| Formula | Space group | Functional | Remark | Energy per atom referenced to the P-3m1 structure [meV per atom] |
|---|---|---|---|---|
| BiTe | Fm-3m | DFT (LDA) | doubtful: it includes the strain energy of another functional's geometry | 106.4 |
| hexagonal ordered Si0.5Sn0.5 | P63mc, No. 186 | DFT-PBE | doubtful: it includes the strain energy of another functional's geometry | -89.56 |
| NaCl-type SnP | - | DFT (r2SCAN) | doubtful: it includes the strain energy of another functional's geometry | -13.40 |
| trigonal ordered CdSe0.5Te0.5 | P3m1, No. 156 | DFT-PBEsol | - | -99.22 |
| B-type Y2O3 | - | DFT-PBE | - | -23.27 |
| ReRu | R-3m | SevenNet-l3i5 (machine-learned potential) | - | 22.70 |
| rocksalt BiSe | - | PET-OMAD-S (machine-learned potential) | doubtful: it includes the strain energy of another functional's geometry | 124.5 |